Computed values

When O2Sr [P-6m2, hexagonal] (wavelength: 589) is calculated with HSE06 with independent particles, the linear absorption coefficient at a wavelength of 589 nm from HSE06 hybrid-functional bands is 0 per μm, the independent-particle optical dielectric constant from the HSE06 band structure is 2.76 and the Abbe number from the HSE06 band structure is 46.7.